## Zr3Mn2Ga6 (space group Pmmn)
r²SCAN results
formation energy: -0.55 eV/atom

## barium nickel tantalate (space group P-3m1)
r²SCAN results
formation energy: -3.05 eV/atom

## FeNb3Se6 (space group P6322)
r²SCAN results
formation energy: -0.93 eV/atom

## Zr2GeAsTe2 (space group P-4m2)
r²SCAN+rVV10 results
formation energy: -0.98 eV/atom

## ZnHPO4·H2O (space group P1)
r²SCAN+rVV10 results
formation energy: -1.69 eV/atom

## La3SbO7 (space group Cmcm)
r²SCANh results
formation energy: -3.18 eV/atom

## Tb2(CN2)3 (space group C2/m)
rev-vdW-DF2 results
formation energy: -0.88 eV/atom

## MgAgIn14 (space group P4/mmm)
r²SCAN results
formation energy: -0.01 eV/atom

## Sr2BeO3 (space group Cmce)
r²SCAN results
formation energy: -2.97 eV/atom

## CrGeO4 (space group I41md)
r²SCAN results
formation energy: -1.98 eV/atom

## SrPtIn (space group Pnma)
r²SCAN+rVV10 results
formation energy: -0.87 eV/atom

## Au2SiO3 (space group P212121)
HSE results
formation energy: -1.23 eV/atom

## ZrAl4C4 (space group P-3m1)
r²SCAN results
formation energy: -0.39 eV/atom

## S12A7 (space group P1)
r²SCAN0 results
formation energy: -3.31 eV/atom

## VOs (space group Pm-3m)
r²SCAN results
formation energy: -0.32 eV/atom

## Cd(NH2)I (space group Pnma)
r²SCAN+D4 results
formation energy: -0.44 eV/atom

## CsDyS2 (space group P63/mmc)
r²SCAN results
formation energy: -2.15 eV/atom

## La(CN2)F (space group Cmcm)
r²SCAN+rVV10 results
formation energy: -1.94 eV/atom

## TlLaI (space group R-3m)
HSE06+D3 results
formation energy: -1.09 eV/atom

## RbBiZnTe3 (space group Cmcm)
r²SCAN+rVV10 results
formation energy: -0.66 eV/atom

## Sc4GeS3 (space group I4/mmm)
r²SCAN results
formation energy: -1.86 eV/atom

## Hf3Fe8Zn (space group R3m)
r²SCAN results
formation energy: -0.16 eV/atom

## CaY2O2 (space group I4/mmm)
GGA-PBEsol results
formation energy: -2.36 eV/atom

## TeSe4I (space group C2/m)
vdW-DF-cx results
formation energy: 0.11 eV/atom

## Hf2Pd3P3 (space group Pnma)
r²SCAN results
formation energy: -0.89 eV/atom

## Mn2InCr3Se8 (space group R-3m)
HSE results
formation energy: -0.89 eV/atom

## MgGeTeO6 (space group P42nm)
r²SCAN results
formation energy: -1.79 eV/atom

## CoGeS (space group P21/c)
r²SCAN results
formation energy: -0.36 eV/atom

## DyCo2Ge2 (space group I4/mmm)
r²SCAN results
formation energy: -0.56 eV/atom

## Th3Hg2C (space group Pmmn)
GGA-PBEsol results
formation energy: -0.36 eV/atom

## ScCu4Hg (space group F-43m)
GGA-PBEsol results
formation energy: -0.26 eV/atom

## ZrTi5C6 (space group C2/m)
r²SCAN results
formation energy: -0.94 eV/atom